Computed values

formula & space group & method & remark & magnetic moment [Bohr magnetons per atom] \\
\hline
ScTi4N4 & I4/m & r2SCAN & - & 0.00 \\
InAl7Sb8 & C2 & r²SCAN+rVV10 & - & 0.00 \\
Cu2Ga & R3m & r2SCAN & - & 0.00 \\
W4Si8N16F & P6_3/mmc & r2SCAN & - & 0.00 \\
KLaO2 & R-3m & r2SCAN & - & 0.00 \\
sarcopside Fe3(PO4)2 & P21/c & r²SCAN+U & the magnetic order is undecided & 0.31 \\
Ag15Co15In2Sb2O38 & P3 & r²SCAN+U+rVV10 & - & 0.00 \\
Li2SrAl2O2N2 & P4_2/m & r²SCAN+rVV10 & - & 0.00 \\
Cs2BaSrSi2Te6 & C2 & r2SCAN & - & 0.00 \\
Ba3FeNb32O56 & P1 & r2SCAN & the magnetic order is undecided & 0.04 \\
Ni4InSn3 & Pmmn & r2SCAN & - & 0.00 \\
ZnFe2(SeO3)4 & Pc & r²SCAN+U & - & 0.00 \\